1. tetragonal LaOF (001) on top of spinel ZnCr2O4 (100): r²SCAN+rVV10 with HSE06 band edges barrier height for holes going from LaOF to ZnCr2O4 -0.612 eV, barrier height for electrons going from ZnCr2O4 to LaOF 1.53 eV
2. cubic BP (110) on top of monoclinic ZnWO4 (010): r²SCAN+rVV10 with HSE06 band edges barrier height for holes going from BP to ZnWO4 2.69 eV, barrier height for electrons going from ZnWO4 to BP 0.288 eV